Computed values

## a single Ta adatom on Ir(100)
r2SCAN+rVV10 results
distance to the nearest Ir atom (at its lowest site): 2.49 Å
height above the clean surface's outermost atom (at its lowest site): 1.65 Å
Bader charge (at its lowest site): 1.31 e
magnitude of its Hirshfeld spin moment (at its lowest site): 0.00 μB